{"formula": "gaseous Cr(CO)5(CNMe)⁺", "case": "doublet, cation of: pentacarbonyl(methyl isocyanide)chromium", "xc": "ωB97X-D3(BJ)", "highest Hirshfeld spin population on one carbonyl ligand": 0.05, "Hirshfeld spin population on the methyl isocyanide ligand": 0.04}